Simulation summary

Within RPBE//rev-vdW-DF2, RuCl2(CO) adsorbed on Ru(0001) already carrying 9.8 O adatoms per square nanometre (periodic surface cell of 1.02 square nanometres) (remark: the same calculation in rev-vdW-DF2 missed its lab check on clean surfaces; the layer rearranges into a higher form than its reference, and a lower one may exist) is found to have a formation energy relative to Ru(s), CH4(g), H2O(g), HCl(g) and H2(g) of 2.71 eV.